## HfTi4S10 in P-3m1
B3LYP results
computed largest Eg near the Fermi energy: 1.221 eV
computed highest occupied to lowest unoccupied eigenvalue gap: 1.221 eV

## CuY3GeS7 in P63, S-site Se (SeS) (site 2 of 3), 1 in 28
r2SCAN+D3(BJ)-ATM results
computed largest Eg near the Fermi energy: 2.090 eV
computed highest occupied to lowest unoccupied eigenvalue gap: 2.090 eV
lab value: undoped CuY3GeS7 (hexagonal, P63): band gap 2.12 eV (approximate)

## GaIn5P5As in P3m1, P-site C (CP) (site 4 of 5), 1 in 20
hybrid DFT (HSE06) results
remark: doubtful
computed largest Eg near the Fermi energy: 0.907 eV
total spin magnetic moment of the cell: 0.000 Bohr magnetons
max. atomic spin moment ms: 0.000 Bohr magnetons

## InSbSe3, neutral Sb vacancy (VSb) in a sheet, 20-atom cell
hybrid DFT (HSE06) results
computed largest Eg near the Fermi energy: 0.443 eV
computed highest occupied to lowest unoccupied eigenvalue gap: 0.000 eV

## VBa2PO7 in Cm
DD-r2SCANH results
computed largest Eg near the Fermi energy: 6.940 eV
computed highest occupied to lowest unoccupied eigenvalue gap: 6.940 eV

## KCNSe in P21/c, Rb substituting for K, 1 in 8
hybrid DFT (HSE06) results
computed largest Eg near the Fermi energy: 4.670 eV
computed highest occupied to lowest unoccupied eigenvalue gap: 4.670 eV

## Zn2HfO4 in Imma, B substituting for Zn (4-fold site), 1 in 8
DFT (LDA) results
computed largest Eg near the Fermi energy: 1.559 eV
computed highest occupied to lowest unoccupied eigenvalue gap: 0.000 eV

## Hg2Cd2MgS5 in Imm2, neutral S self-interstitial (S_{i}), 30-atom cell
hybrid DFT (HSE06) results
computed largest Eg near the Fermi energy: 1.471 eV
computed highest occupied to lowest unoccupied eigenvalue gap: 1.471 eV

## AlGa2B2P5 in Cm, Ga-site Ge (GeGa) (site 2 of 2), 1 in 10
DFT (PBEsol) results
computed largest Eg near the Fermi energy: 0.565 eV
computed highest occupied to lowest unoccupied eigenvalue gap: 0.000 eV

## InAl4PSb4 in I-4
hybrid DFT (HSE06) results
computed largest Eg near the Fermi energy: 1.808 eV
computed highest occupied to lowest unoccupied eigenvalue gap: 1.808 eV

## V2O3F3 in P1, vanadium-site Mo (Mo_{V}) (site 1 of 4), 1 in 12
hybrid DFT (HSE06) results
remark: doubtful
computed largest Eg near the Fermi energy: 2.808 eV

## Al5Sb3Se3 in Pmm2, Al-site Si (SiAl) (next to 3 Sb and 1 Se), 1 in 20
hybrid DFT (HSE06) results
computed largest Eg near the Fermi energy: 1.461 eV
computed highest occupied to lowest unoccupied eigenvalue gap: 0.000 eV

## Ba2VO4 in P21/c, Se substituting for O (site 3 of 4), 1 in 16
B3PW91 results
remark: doubtful
computed largest Eg near the Fermi energy: 2.297 eV

## Sn3GeS3Se5 in Pm
HSE06+D3(BJ) results
computed largest Eg near the Fermi energy: 1.082 eV
computed highest occupied to lowest unoccupied eigenvalue gap: 1.082 eV

## SnPb2SeTe2 in P1, neutral antisite Pb on the Sn sublattice (PbSn) (next to 1 Se and 5 Te), 24-atom cell
SCAN+rVV10 results
remark: doubtful: the cells may differ in a second way, such as a distortion that only some of them made, so their differences needn't come from the stated change
computed largest Eg near the Fermi energy: 0.317 eV
computed highest occupied to lowest unoccupied eigenvalue gap: 0.317 eV

## α-tellurium dioxide, Te-site Li (LiTe), 6.25% Li
DFT (PBEsol) results
computed largest Eg near the Fermi energy: 1.344 eV
computed highest occupied to lowest unoccupied eigenvalue gap: 0.175 eV
lab value: undoped TeO2 (P41212): optical gap 3.5 eV